| Compound | Symmetry | Method | Sizes of spin moments (with spin-orbit coupling, Np) [μB] | Net spin moment (with spin-orbit coupling) [μB per formula unit] |
|---|---|---|---|---|
| RbNp(SO<sub>4</sub>)<sub>2</sub> | P2<sub>1</sub>/c | r2SCAN+U | 3.43 | 3.89 |